First-principles data

| Formula | Space group | Case | Functional | Remark | Result |
|---|---|---|---|---|---|
| Ru | - | pair made of substitutional vanadium and a lattice vacancy, in the lowest-energy configuration along its migration path | GGA-PBEsol | a rival form or path lies close; this method missed its lab check | lowest principal elastic dipole moment (positive sign: defect expands the lattice) -9.9 eV; P2, elastic dipole tensor eigenvalue with P1 ≤ P2 ≤ P3 (positive for expansion) -9.8 eV; maximum eigenvalue of the elastic dipole tensor Pij (positive = expansive) -9.5 eV |
| metathesis reaction NbBr5 + SiH2Cl2 → NbBr4Cl + SiH2BrCl in the gas phase | - | - | PW6B95-D3(BJ)//ωB97X-D3(BJ) | not checked against measurements | enthalpy of the singlet transition state relative to the separated reactants at 298 K 59.2 kJ mol⁻¹ |
| CHCHCHCHCCHC adsorbed on the Ir(111) surface | - | - | rev-vdW-DF2 | - | total net Bader charge summed over the adsorbate atoms -0.72 e; adsorption-induced work function shift Δφ for a surface area of 1.03 nm² per adsorbate -1.18 eV; upper end of the adsorbate's harmonic vibrational spectrum 3072 1/cm |
| one additional O atom incorporated in an amorphous Ti42Si8N50 matrix | - | single structural model, most stable position, neighboring titanium atoms at 1.97, 2.01, 2.14 and 2.20 Å, no zero-point correction | PBEsol on rescaled r2SCAN geometries | not checked against measurements; a learned potential made the glass | energy change per atom on dissolving from triplet O2 gas into the most stable site -4.42 eV |
| gaseous Cu(CO) | - | name: carbonylcopper | ωB97X-D3(BJ) | - | Cu–C interatomic distance 1.976 angstrom |
| a-Al2O3 with an OH site density of 7.2 sites/nm² | - | tricarbonyl(cycloheptatriene)molybdenum adsorbed on a full inhibitor layer of bis(dimethylamino)dimethylsilane (bound by SiMe2(NMe2)2 + H* → SiC4H12N* + C2H7N; 1.8 per nm²), in-plane cell area 1.11 nm², pressure of the gas 10 Pa | transition-state theory on HSE06-D3(BJ)//r2SCAN+rVV10 | not checked against measurements; one patch of a glass that a learned potential made; the slab has a lower form; with estimated vibrations | log10 of the equilibrium fractional coverage by the intact molecule at 250 °C, ignoring reactions -8.0 |
| gas-phase reaction CH3CH(CH3)NHCCH → CH3CHCH3 + CHCNH | - | - | ωB97M-V//PBE0-D3(BJ) | not checked against measurements | 298 K enthalpy of reaction 284.3 kJ mol⁻¹ |
| Rh | Fm-3m | cleavage fracture on a (111) plane decorated with Li_Rh substitutional defects, Li coverage 4.0 atoms nm⁻² or 1 per 4 primitive 1×1 cells, no net cell charge, cleavage through a 2.19 Å interlayer gap | r²SCAN | - | maximum atomic moment m_max at a rigid cleavage opening of 2.2 Å 0.42 Bohr magnetons; largest magnetic moment on any atom after complete rigid separation 0.41 Bohr magnetons |
| a-SiO2 terminated by OH at an areal density of 4.1 nm⁻² | - | band of the Si-C stretch of CH3 bonded to Si (mixed with the skeletal bend at Si bonded to C, two N and O; one mode per cell) at the reacting site after the step O-H* + SiMe2(NMe2)2 → O-SiMe(NMe2)2* + CH4, in-plane cell area of 1.5 nm² | r2SCAN+rVV10 | one small patch, and a learned potential made the glass; the product may have lower forms | mean length of the bonds involved in the stretch 1.850 angstrom; Cartesian IFC between the bonded atoms in the bond direction 15.9 eV/Å²; participation of the named motion in the band 52 % |
| rutile TiO2 with 2 Sc_Ti and 1 V_O per 8-f.u. cell | - | configuration: lowest energy found, film: (110) pseudomorphic on MoO2, space group: Cm, axes: ideal rutile with a ≤ b, single domain, 0 K, fixed strain | r2SCAN+rVV10 with PBEsol's Born charges and ε∞ | this method missed its lab check; for one orientation of the dopants; undoped rutile TiO2 comes out much too soft | mean static dielectric constant ε0 28.3; total (electronic + ionic) out-of-plane dielectric constant 10.4; static κ along the a axis 30.9; static permittivity in the b direction 29.9; c-axis static κ 24.1 |
| isolated neutral C–Nb atom pair | - | lowest electronic state obtained, classical binary collision, repulsive part of the potential only, energy in the centre-of-mass frame | scalar-relativistic ωB97M-V | not checked against measurements | elastic momentum-transfer cross section Qm at 100 eV 2.42 Å²; elastic momentum-transfer cross section Qm at 300 eV 1.44 Å²; elastic momentum-transfer cross section Qm at 1000 eV 0.673 Å²; elastic momentum-transfer cross section Qm at 3000 eV 0.293 Å² |
| bond scission in SiH3N(C(CH3)(NCH(CH3)2))(CH(CH3)2)* giving iPr-amd* + SiH3* on NiSi(111) with mixed Ni/Si termination | - | iPr-amd: N,N'-diisopropylacetamidinate | rev-vdW-DF2 | not checked against measurements | ΔE of reaction with adsorbates at infinite separation -1.40 eV |
| amorphous indium zinc oxide (In:Zn = 1:3) with self-trapped holes forming a peroxide defect of charge +2 | - | on atoms within a few Å of an O site at the top of the valence band, originally bonded to Zn at 1.93 Å, Zn at 1.96 Å, Zn at 1.97 Å, Zn at 2.01 Å, Fermi level at the conduction band minimum, against the perfect film | HISS | a learned potential made the glass; not checked against measurements, and a related check on crystals missed; one site in one model | energy required to form the defect in charge state +2 3.78 eV |
| Cl-covered Si(001)-2×1 with rebonded SB steps | - | reaction SiCl2(g) + Cl* → SiCl3* (insertion in a surface bond) at a surface Si atom that is rebonded to a step, A = 4.73 nm² per surface cell | transition-state theory on HSE06-D3(BJ)//r2SCAN+rVV10 with a ωB97M-V cluster correction | not checked against measurements | lg(r/s⁻¹) per free surface site, gas → TS, 1 Torr, 400 °C -0.4; lg(r/s⁻¹) per free surface site, gas → TS, 1 Torr, 600 °C 0.0; lg(r/s⁻¹) per free surface site, gas → TS, 1 Torr, 800 °C 0.2; lg(r/s⁻¹) per free surface site, gas → TS, 1 Torr, 1000 °C 0.5; log₁₀ of the first-order rate constant for reaction from the adsorbed state, in s⁻¹, at 400 °C 7.9; log₁₀ of the first-order rate constant for reaction from the adsorbed state, in s⁻¹, at 600 °C 9.1 |
| Si dangling bond (backed by three O) with added H near the interface of SiO2 on Si(001) (model 4) | - | z = 3.3 Å into amorphous SiO2, with z = 0 at interface 1 | r²SCAN | one site in one model; its depth differs with its charge; a lower structure may be missing; the same calculation in HSE06 missed its lab check | binding energy (positive if bound) relative to interstitial H 4.5 Å into the amorphous SiO2 (Fermi level at the VBM of Si) 2.19 eV; binding energy (positive if bound) relative to interstitial H 4.5 Å into the amorphous SiO2 (Fermi level at mid-gap of Si) 2.95 eV |
| Mo(HCl)(NH2)Cl4 bound to the (001) face of β-Mo2N terminated by both molybdenum and nitrogen | - | - | RPBE//rev-vdW-DF2 | the same calculation in rev-vdW-DF2 missed its lab check; some starts fell apart, so it may be short-lived | formation energy w.r.t. Mo(s) + HCl(g) + NH3(g) + H2(g) -1.93 eV |